At the r2SCAN+rVV10 level, the polar orthorhombic phase (Pca21) of bulk Hf0.5Zr0.5O2 (ordered alloy, at -1% biaxial strain in its (111) plane) (remark: not checked against measurements) shows a spontaneous polarization normal to (111) (counted from cubic fluorite) of 33.8 μC/cm².